Simulation summary

Task: estimate the r2SCAN+rVV10//rev-vdW-DF2 result for the reaction Ru(CH2CHCH2)2(cod)* → Ru(CH2CHCH2)(CH2CCH2)(cod)* + H* on Ru(0001) precovered with 7.5 O per nm² (1.59 nm² cell, cod: 1,5-cyclooctadiene) (remark: the same calculation in rev-vdW-DF2 missed its lab check on clean surfaces' barriers).
Answer: Ea from the adsorbed reactant 1.01 eV

Task: estimate the ωB97M-V//r2SCAN+rVV10 result for the etch step (*O)SiF3 + HF(g) → *OH + SiF4(g) (HF breaking the last Si-O back bond; once the site has reacted with 2 HF) on amorphous SiO2 with an OH coverage of 4.1 nm⁻² (site with one Si atom initially bonded to three F (1.56, 1.57, 1.57 Å) and one O (1.60 Å), 1.45 nm² surface cell) (remark: not checked against measurements; one patch of a glass that a learned potential made; one site of one small amorphous model; the surface is metastable, as it has a lower form).
Answer: adsorption energy before reaction (negative if bound) -0.58 eV

Task: estimate the rev-vdW-DF2 result for an ordered monolayer of the phosphonic acid C18H39O3P (R-PO(OH)2 → RPO3H* + ½ H2, R = octadecyl) on unmodified TiN (100) surface (remark: not checked against measurements; a small difference, which magnifies errors).
Answer: incremental reaction energy per added molecule (3.20 → 3.74 nm⁻², negative if exothermic) -4.6 eV and incremental reaction energy per added molecule (3.74 → 4.48 nm⁻², negative if exothermic) -5.0 eV

Q: What does G0W0@ωB97X-D3(BJ)//ωB97X-D3(BJ) give for gaseous CoCp(CO)(py) (name: carbonyl(cyclopentadienyl)(pyridine)cobalt) (remark: not checked against measurements; a ground state's spin is unsure)?
A: The binding energy of occupied level 13, counted from the highest, with levels of like energy grouped is 11.1 eV, the binding energy of occupied level 14, counted from the highest, with levels of like energy grouped is 11.2 eV, the binding energy of occupied level 15, counted from the highest, with levels of like energy grouped is 11.4 eV, the binding energy of occupied level 16, counted from the highest, with levels of like energy grouped is 11.7 eV, the binding energy of occupied level 17, counted from the highest, with levels of like energy grouped is 12.3 eV and the binding energy of occupied level 18, counted from the highest, with levels of like energy grouped is 12.7 eV.